With B3LYP-D4/C-PCM with no outer waters, we obtain for [Cd(C<sub>2</sub>H<sub>2</sub>N<sub>3</sub>)(H<sub>2</sub>O)<sub>5</sub>]⁺(aq) (octahedral, singlet, ligand bound by 1 ring N; ligand, in any protonation state: 1,2,4-triazole) a Cd–N(ring) bond length of 2.225 Å, a min. Cd–water bond length of 2.342 Å and a longest Cd–water bond distance of 2.434 Å. With optB88-vdW//r2SCAN+rVV10, we obtain for the reaction O-H* + WF6 → O-WF5* + HF on a-HfO<sub>2</sub> with a surface OH coverage of 6.7 per nm² (1.19 nm² supercell) (remark: r2SCAN+rVV10 missed its lab check on barriers; a higher saddle may lie on the way; a lower path may exist; includes a rearrangement of the surface; one patch of a glass that a learned potential made) an activation energy from the adsorbed state of 1.08 eV. With CCSD(T)//PBE0-D3(BJ), we obtain for the gas-phase reaction SiMe3Cl + NH3 → SiMe2Cl(NH2) + CH4 an enthalpy change of the reaction at 298 K of -63.4 kJ mol⁻¹. With harmonic transition-state theory on r2SCAN+rVV10//rev-vdW-DF2, we obtain for the dissociation step *SiH<sub>3</sub>CH<sub>3</sub> → *CH<sub>3</sub> + *SiH<sub>3</sub> on the (111) facet of Cu (remark: the same calculation in rev-vdW-DF2 missed its lab check on barriers; a lower path, on which other bonds change too, may exist) a log10 k<sub>fwd</sub> (s⁻¹) at 200 °C of -3.8, a log10 k<sub>fwd</sub> (s⁻¹) at 300 °C of -0.9, a log10 k<sub>fwd</sub> (s⁻¹) at 400 °C of 1.1, a log10 of the site-normalized backward rate constant in s⁻¹ at unit coverages, 300 °C of 1.7 and a base-10 logarithm of the reactive sticking coefficient at 300 °C of -10.1. Calculations on the TS of the ligand exchange MoF<sub>6</sub>(g) + Si<sub>2</sub>H<sub>6</sub>(g) → MoHF<sub>5</sub>(g) + SiH<sub>3</sub>SiH<sub>2</sub>F(g) (on the singlet surface) with ωB97X-D3(BJ) yield an imaginary frequency magnitude of 237 cm⁻¹, a Mo–Si distance for the extra bond between the two reactants of 3.02 Å, a Mo-Si Mayer bond order (extra bond between the reactants) of 0.24 and a Hirshfeld group charge Q of the atoms originating from the first reactant of -0.09 e. Calculations on Heusler Ni2HfAl [Fm-3m] with PBEsol + Boltzmann transport (remark: the same calculation in r2SCAN missed its lab check; the mean free path is too short for Boltzmann transport to be reliable) yield a λ<sub>mfp</sub> at 295 K, from ρλ/ρ<sub>e</sub>-ph of 2.60 nm and a current-weighted electron mean free path at 295 K of 3.07 nm. Calculations on Ho-doped monoclinic Hf<sub>0.5</sub>Zr<sub>0.5</sub>O<sub>2</sub> (P21/c) with Ho on 6.25% of cation sites and charge-compensating vacancies on 1.56% of O sites (fully relaxed, single Hf<sub>15</sub>Zr<sub>15</sub>Ho<sub>2</sub>O<sub>63</sub> SQS) with HSE06 hybrid DFT (remark: not checked against measurements) yield a direction-averaged optical permittivity of 4.32. With scalar-relativistic r2SCAN, we obtain for the Se–Cs pair (neutral atoms, isolated) (lowest state found, E<sub>int</sub>/V<sub>nn</sub>, with V<sub>nn</sub> the nuclear repulsion energy) (remark: not checked against measurements) an interatomic screening function at 2.2 Å separation of 2.29e-05, an interatomic screening function at 2.4 Å separation of -0.000126 and an interatomic screening function at 2.6 Å separation of -0.000215. Calculations on P in an interstitial position in hexagonal GaN (minimum-energy geometry along the jump path) with DFT (PBEsol) (remark: not checked against measurements) yield a charge-state +3 relaxation volume, Fermi level pinned to the valence band edge of 19.8 Å³ and a relaxation volume for q = +3, E<sub>F</sub> at the CBM of 36.6 Å³. With a collision-limit estimate on CCSD(T)//PBE0-D3(BJ), we obtain for the gas-phase reaction PMe2(OMe) → PMe2 + OMe (remark: not checked against measurements) a log10 of an upper bound on the high-pressure rate constant in s⁻¹ at 200 °C of -20.4, a log10 of an upper bound on the high-pressure rate constant in s⁻¹ at 300 °C of -13.6 and a log10 of an upper bound on the high-pressure rate constant in s⁻¹ at 400 °C of -8.9. Calculations on the aqueous cleavage of the Si-O bond of Si(OH)-O at a corner of the cage Si4O6, whose other corners bear H (a cluster model of SiO2) by HF (3 further explicit waters, etchant at 1 mol/L, associative path) with r2SCAN-D4/SMD//B3LYP-D4 (remark: this method missed its lab check) yield a Gibbs energy of activation at 25 °C taken as the largest increase from the reactants or any preceding minimum of 38.5 kJ mol⁻¹ and a log10 of the Eyring rate constant per bond (s⁻¹) at 25 °C and 1 M etchant of 6.0. With ωB97M-V//ωB97X-D3(BJ), we obtain for the gas-phase DEA reaction GaBr<sub>3</sub>(CO) + e⁻ → GaBr<sub>2</sub>(CO) + Br⁻ (remark: not checked against measurements) a thermochemical threshold at 0 K of 0.28 eV. Calculations on a carbon adatom on ruthenium (0001) with transition-state theory on r2SCAN+rVV10 (remark: this method missed its lab check on barriers; the program warned about an electronic state) yield a single-path hopping rate in the most favourable direction at 25 °C of 0.45 s⁻¹, a single-path hopping rate in the most favourable direction at 100 °C of 220 s⁻¹, a single-path hopping rate in the most favourable direction at 250 °C of 260000 s⁻¹ and a single-path hopping rate in the most favourable direction at 400 °C of 1.3e+07 s⁻¹. With r2SCAN meta-GGA, we obtain for C in an interstitial position paired with a substitutional C atom in Si-I (charge 0, D2d symmetry, atom: the other of the defect's two C, with 1 C and 2 Si as neighbours) (remark: the ground state's spin is unsure) a largest eigenvalue of the on-site force-constant matrix (all other atoms held fixed) of 33.4 eV/Å², a middle eigenvalue of the on-site force-constant matrix with all other atoms held fixed of 20.4 eV/Å² and an on-site force constant along the softest direction (all other atoms fixed) of 5.53 eV/Å². Calculations on Zn<sub>0.67</sub>Mg<sub>0.33</sub>O (wurtzite), Ca content 8.33% of cation sites (fully relaxed, single Zn<sub>28</sub>Mg<sub>16</sub>Ca<sub>4</sub>O<sub>48</sub> SQS) with DFT-LDA (remark: not checked against measurements) yield a unit-cell edge length a of 3.253 Å and a lattice constant c of 5.118 Å. Calculations on the gas-phase reaction ZnMe(OEt) → Zn(OEt) + Me with a collision-limit estimate on r2SCAN-D4//PBE0-D3(BJ) (remark: not checked against measurements) yield a log10 of an upper bound on the high-pressure rate constant in s⁻¹ at 200 °C of -14.9, a log10 of an upper bound on the high-pressure rate constant in s⁻¹ at 300 °C of -9.2 and a log10 of an upper bound on the high-pressure rate constant in s⁻¹ at 400 °C of -5.2. With B3LYP-D4/C-PCM with 12 explicit outer waters, we obtain for [Cu(H<sub>2</sub>NSO<sub>3</sub>)(H<sub>2</sub>O)<sub>5</sub>]⁺(aq) (octahedral, doublet, ligand bound by 1 amide N; ligand, in any protonation state: sulfamate) a mean bond length from Cu to the ligand's amide N of 2.077 Å, a ⟨r(Cu–OH2)⟩ of 2.187 Å, a no. of H-bonds donated to outer H₂O of 10 and a number of hydrogen bonds donated to the solute by outer-shell water molecules of 5. With transition-state theory on ωB97M-V//r2SCAN+rVV10, we obtain for H2 adsorbed on methylated amorphous SiO2 (a model of SiOCH), with 2.8 Si-CH3 and 1.4 OH per nm², carrying the product of O-H* + Ru(EtCp)(dmpd) → O-Ru(EtCp)* + Hdmpd (supercell area 1.45 nm², p<sub>gas</sub> = 10 Pa) (remark: not checked against measurements; one patch of a glass that a learned potential made; the precursor's own reaction is doubtful; the slab may have a lower form) a lg θ<sub>eq</sub> for molecular adsorption at 250 °C, with no reactions considered of -6.5. Calculations on a surface Mo atom (bonded to 10 Mo, and to F of the adsorbate; level with the adsorbate-free surface's top heavy atom; one of 4 alike) beside intact adsorbed MoF6 on clean Mo(110) (adsorbed at a surface density of 0.89 × 10¹⁴ per cm²) with r2SCAN on r2SCAN+rVV10 geometries (remark: at best metastable, as a reacted form is lower) yield a ground-state Bader charge of Mo of 0.20 e, a final-state partial charge on Mo from Bader analysis, including the charge of the core hole of -0.22 e and a difference between the highest and lowest initial-state Mo 3d5/2 shifts of like atoms of 0.20 eV. With HSE06 hybrid DFT, we obtain for a vacant Ga site paired with F incorporated on the O sublattice in monoclinic Ga<sub>2</sub>O<sub>3</sub> (charge 0, spin 1, on the Ga site with 4 O at a mean 1.84 Å and the O site with 3 Ga at a mean 1.91 Å, about C1 symmetry, nucleus: O with 2 Ga at 1.98 Å, with the most spin) an a<sub>iso</sub>(¹⁷O) of -22.7 MHz, a ¹⁷O anisotropic HFCC A<sub>aniso</sub> (A∥ = A<sub>iso</sub> + 2A_aniso) of -67.9 MHz, a ¹⁷O quadrupole coupling constant of -14.8 MHz, an electric field gradient asymmetry parameter of 0.30, a site spin magnetisation (Voronoi-cell integration) of 0.940 electrons and a local s-channel spin population (PAW-sphere projection) of 0.013 electrons. With RPBE//rev-vdW-DF2, we obtain for the reaction Al(CH3)3* → Al(CH3)2* + CH3* on Al-terminated θ-CuAl2(001) precovered with 2.2 hfac per nm² (1.83 nm² cell, hfac: hexafluoroacetylacetonate) (remark: the surface itself rearranges; counts from the reactant's rearranged layer; the search may have missed a lower arrangement of the layer; it binds differently on the clean surface; the clean surface's cell may differ in width) a change in apparent activation energy relative to the clean surface, both measured from the gas phase of 1.42 eV. With HSE06 hybrid DFT, we obtain for oxygen vacancy near the a-HfO<sub>2</sub>/a-Al<sub>2</sub>O<sub>3</sub> interface (d = 4.2 Å from interface 2 into a-Al<sub>2</sub>O<sub>3</sub>, local coordination 3 × Al, E<sub>F</sub> = E<sub>V</sub> (a-HfO<sub>2</sub>), μ ref. O<sub>2</sub> molecule) (remark: one site in one model; a nearby site is lower; a lower state of another sort isn't counted; a lower structure may be missing; not checked against measurements) a formation energy, charge state +2 of -1.09 eV. With r2SCAN+rVV10, we obtain for the reaction Si-O + H2O → Si-OH + H-O of one molecule with one Si-O bond in Si<sub>28</sub>B<sub>6</sub>P<sub>4</sub>O<sub>75</sub> model of BPSG with three B and two P for every 14 Si (transition state of the reaction at one 1.62 Å bond chosen for a low-energy saddle point, where the Si under attack has 4 O neighbours and the leaving O has 2 Si, its other bond lying at 133° to this one) (remark: the glass is a bond-switching model) an imaginary-mode wavenumber with the rest of the host held rigid of 894 cm⁻¹, an internuclear distance r between the attacked silicon and the leaving oxygen of 1.95 Å, an interatomic distance from the attacked Si center to the O of the reacting molecule of 1.72 Å, a separation of the migrating hydrogen from the molecule-derived oxygen of 1.28 Å and a leaving O–transferred H separation of 1.15 Å. Calculations on a pair of substitutional titanium (replacing aluminum) and interstitial nitrogen atoms in Al [Fm-3m] (108-atom host supercell) with r2SCAN meta-GGA yield a Ti–N distance in the lowest-energy configuration found of 4.34 Å. Calculations on chlorine-for-selenium substitution paired with a neighbouring selenium vacancy within the same selenium sublayer of free-standing 1L 2H-WSe<sub>2</sub> with HSE06 hybrid DFT (remark: such values missed their lab check) yield a (+/0) defect level above the top of the valence band of 0.79 eV, a (+/0) defect level below the bottom of the conduction band of 1.29 eV, a (+1/0) transition level referenced to vacuum of -4.68 eV, a (0/-) defect level above the top of the valence band of 1.76 eV, a (0/-) defect level below the bottom of the conduction band of 0.31 eV and a (0/-1) transition level referenced to vacuum of -3.71 eV. With r2SCAN+SOC, we obtain for AuGeNa [Imm2] (relaxed using the r2SCAN functional, a the shortest axis and c the longest) a Sharvin conductance per unit area through the (001) plane of 0.383 ×10¹⁵ S/m², a Sharvin conductance per unit area through the (100) plane of 0.511 ×10¹⁵ S/m², a Sharvin conductance per unit area through the (010) plane of 0.268 ×10¹⁵ S/m², a Sharvin conductance per unit area through the (110) plane of 0.452 ×10¹⁵ S/m², a Sharvin conductance per unit area through the (101) plane of 0.488 ×10¹⁵ S/m² and a Sharvin conductance per unit area through the (011) plane of 0.334 ×10¹⁵ S/m². With CCSD(T)//ωB97X-D3(BJ), we obtain for the Cl⁻ + TiF<sub>3</sub>⁺ ion-pair channel of gas-phase TiF<sub>3</sub>Cl under electron impact (remark: not checked against measurements; some of this molecule's thresholds have a large triples correction) a thermochemical threshold at 0 K of 9.95 eV. With transition-state theory on PBE0-D3(BJ) on r2SCAN+rVV10 geometries, we obtain for one triplet O2 molecule in amorphous SiBCN network in which 8% of the atoms are hydrogen (simulation cell Si<sub>28</sub>B<sub>24</sub>N<sub>54</sub>C<sub>8</sub>H<sub>10</sub>) (remark: not checked against measurements; the glass is a bond-switching model; the search can miss sites where the gas takes an electron or reacts; for the intact gas, which may also react with the glass; may be too low, as a cell with no path isn't counted; uncertain by an order of magnitude or more; a real film may be far more permeable; in some cells another electronic state may be lower, or the gas reacts beyond the saddle, or counted from a lower form of the glass, or the gas is partly an ion, which semilocal DFT favours, or some of the gas's spin passes to the glass) a decadic logarithm of the gas permeability coefficient in mol/(m s Pa), low-concentration limit, 200 °C, median of 4 model cells of -28.9 and a decadic logarithm of the gas permeability coefficient in mol/(m s Pa), low-concentration limit, 400 °C, median of 4 model cells of -24.8. With r2SCAN-D4//ωB97X-D3(BJ), we obtain for the gas-phase dissociative electron attachment e⁻ + ZrCpH → ZrH⁻ + Cp (remark: not checked against measurements) a thermochemical threshold at 0 K of 3.85 eV. With r2SCAN+rVV10, we obtain for perovskite CaTiO<sub>3</sub>:La,Al (3 La_Ca + 3 Al_Ti per 8 f.u.) (one SQS supercell relaxed to zero stress, P1 symmetry) (remark: not checked against measurements) an O contribution to the valence band maximum of 0.96 and a relative contribution of Ti orbitals to the CB edge of 0.94. Calculations on the reaction In* + 3 F* + Si(CH3)3(OCH3)(g) → In vacancy + InF2(OCH3)(g) + SiF(CH3)3(g) at a top In atom (originally bonded to 3 O and 3 F) on F-terminated bixbyite In<sub>2</sub>O<sub>3</sub>(111) (3.4 F nm⁻²) (1.78 nm² surface cell) with rev-vdW-DF2//r2SCAN+rVV10 (remark: r2SCAN+rVV10 missed its lab check on which materials etch) yield an overall reaction energy per atom removed of 5.27 eV. With ωB97M-V/SMD//B3LYP-D4, we obtain for Si(CH<sub>3</sub>)<sub>2</sub>(OH)–CH<sub>3</sub> + HF (aqueous Si–C cleavage, low-k organosilicate cluster model) (3 extra explicit H2O, [etchant] = 1 M, dissociative mechanism) (remark: this method missed its lab check) a gas-phase electronic contribution to ΔG‡ at 25 °C of 153.2 kJ mol⁻¹, a solvation part of ΔG<sub>act</sub> (continuum model, T = 25 °C) of -32.0 kJ mol⁻¹, a ΔZPE‡ at 25 °C of -5.4 kJ mol⁻¹, a ΔH‡_thermal (25 °C, excl. ZPE) of 3.6 kJ mol⁻¹ and an entropic contribution (−TΔS‡) to the Gibbs free energy of activation at 25 °C of 38.6 kJ mol⁻¹.